DFT results

PbSi11 [P3m1, No. 156] by MACE-MPA-0 (machine-learned potential) → ΔE_f 0.12 eV/atom
Ga2Al5 [C2/m, No. 12] by DFT (LDA) → ΔE_f 0.01 eV/atom
Lu2GaAlO6 [R3, No. 146] by PBE+D3 → ΔE_f -3.03 eV/atom
SiGe2 [Pnnm, No. 58] by DFT-r2SCAN (remark: doubtful: it includes the strain energy of another functional's geometry) → ΔE_f 0.41 eV/atom
HgFe5O8 [I-4m2, No. 119] by PBE+U → ΔE_f -1.50 eV/atom
PbSi5 [C2/m, No. 12] by DFT-PBEsol → ΔE_f 0.19 eV/atom
HgS (mercury sulfide) [P63mc, No. 186], P63mc starting geometry (form 2) by DFT-r2SCAN (remark: doubtful) → ΔE_f -0.19 eV/atom [measured: HgS (α (cinnabar), P3121): formation enthalpy -58.2 kJ/mol (298 K)]
SbGaSe2Te [R3m, No. 160] by PBEsol+D3(BJ) (remark: doubtful: it includes the strain energy of another functional's geometry) → ΔE_f -0.25 eV/atom
InAlO3 [R-3c, No. 167] by vdW-DF-cx → ΔE_f -2.52 eV/atom
MoSTe [R3m, No. 160] by PET-OMAD-S (machine-learned potential) → ΔE_f -0.57 eV/atom
MnRhNiGe [F-43m, No. 216] by PET-OMat-S (machine-learned potential) → ΔE_f -0.29 eV/atom
Zr2PtNiSi4 [Pm, No. 6] by DFT-r2SCAN (remark: doubtful: it includes the strain energy of another functional's geometry) → ΔE_f -0.67 eV/atom
TaSi5C6 [P3m1, No. 156] by DFT-r2SCAN (remark: doubtful: it includes the strain energy of another functional's geometry) → ΔE_f -0.20 eV/atom
W4CoAg [R-3m, No. 166] by DFT (LDA) (remark: doubtful: it includes the strain energy of another functional's geometry) → ΔE_f 0.80 eV/atom
LaIrSi3 [I4mm] by RPBE → ΔE_f -0.81 eV/atom
FeTaO4 (iron(III) tantalate) [Cmm2, No. 35] by LAK (remark: not the ground state; doubtful: it includes the strain energy of another functional's geometry) → ΔE_f -2.64 eV/atom